Computed values

1. hydroxylated β-Ga2O3(010), with 5.8 terminal OH and 5.8 bridging OH per nm², C atom (in C8H24N4Ta; bonded to 3 H and N; one of 8 alike) of the adsorbed product of the step O-H* + Ta(NMe2)5 → O-Ta(NMe2)4* + HNMe2, coverage 0.73 per nm²: r2SCAN+rVV10 (remark: the product may have lower forms) distance from C to its nearest bonded H neighbour 1.09 angstrom, longest C–H bond length 1.10 angstrom, interatomic distance between bonded C and N atoms 1.45 angstrom, height above the topmost non-hydrogen atom of the adsorbate-free surface 2.7 angstrom
2. copper dialuminide (CuAl2) [I4/mcm, no. 140], interstitial S atom, theta-phase crystal structure, 96 atomic sites per supercell: r²SCAN (remark: the lone S has another site of nearly the same energy; leaves out electrons at density maxima between the atoms) q_Bader(S) -1.80 e
3. Si–O bond cleavage in Si(OSiH3)(OH)F-OSiH3 (SiO2 cluster model) by HF2⁻ and NH4⁺ in aqueous solution, 3 extra explicit H2O, [preassociated etchant] = 1 M, associative alternative to the lowest-energy path found: ωB97M-V/SMD//B3LYP-D4 (remark: this method missed its lab check) ΔG‡ at 25 °C (maximum rise in G from the reactants or any prior minimum) 47.2 kJ mol⁻¹
4. individual C atom on an uncovered InP(110) substrate: HSE06//r2SCAN+rVV10 (remark: the same calculation in r2SCAN+rVV10 missed its lab check on barriers; the adatom is metastable, as it's lower once it enters or rearranges the surface; it may sink or react before it hops) minimum activation energy for surface diffusion by hopping 1.312 eV
5. gallium arsenide (GaAs) [F-43m, no. 216], Bi_As at the Ga core of the perfect 60° dislocation, Burgers vector 1/2⟨110⟩, line along ⟨110⟩, glide plane (111), core structure: glide set, with a 5/7 ring and a single period, one defect per 16.0 Å of line: dielectric-dependent r2SCAN hybrid on r2SCAN geometries (remark: the same calculation in r2SCAN missed its lab check in Si) defect–dislocation interaction energy at defect charge q = 0, with attraction counted as positive 0.82 eV
6. titanium nitride (TiN) [Fm-3m, no. 225], (100) cleavage through a layer of substitutional Ni on Ti sites, 2.79 Ni/nm² (1 per 4 in-plane primitive cells), charge-neutral cell, cleaved between planes 2.12 Å apart, Ti and N in the outermost layer of both faces: PBEsol on rescaled r2SCAN geometries (remark: not checked against measurements) relaxed ΔW_sep per Ni atom (bulk-to-surface E_seg, negative if embrittling) -0.34 eV, change in relaxed work of separation ΔW_sep/W_sep,0 relative to the pure crystal -5.2 %, relaxed cleavage energy (sum over both faces) 2.82 J/m^2
7. a-C:H with 36 at.% H (modeled as C96H54), reaction C-C + HBr → C-Br + H-C of one molecule with one C-C bond, C–C bond of 1.55 Å selected to give a low product energy, with 1 H and 2 C around the attacked C and 1 H plus 3 C on the leaving C, at angles of 103°, 114° and 117° to the bond: r2SCAN+rVV10 (remark: the glass is a bond-switching model; the molecule splits at another bond first) ZPE(products) − ZPE(free reactant molecule) − ZPE(empty glass) 0.15 eV
8. aluminum nitride (AlN), Zr atom occupying an Al lattice site complexed with a Ti atom occupying an Al lattice site, charge +1, spin 1/2, about Cs symmetry, nucleus: Ti with 4 N at 1.94 to 2.07 Å, part of the defect and with the most spin: r2SCAN on HSE06 geometries (remark: transition-metal guests' couplings missed their lab check; much of the isotropic part may be the PAW potential's error; the orbital term is left out, and may be large; in a test radical the isotropic part was over 25% off the all-electron value) ⁴⁷Ti isotropic hyperfine coupling constant 20.4 MHz